First-principles data

[r²SCAN] cubic NdNi₄Cd (100) surface (F4̄3m), terminated by half a layer of Nd over 2 Ni: work function = 3.0 eV
[r²SCAN] rock-salt ScS (100) surface, terminated by ScS over ScS: work function = 2.7 eV
[r²SCAN] hexagonal Y₁₀In₃Sn₃ (0001) surface (P6̄2m), terminated by 2 Y over Y₃In₃: work function = 2.4 eV
[r²SCAN] LaPt5 (P6/mmm), (0001) surface, ending in LaPt2 over 3 Pt: work function = 4.4 eV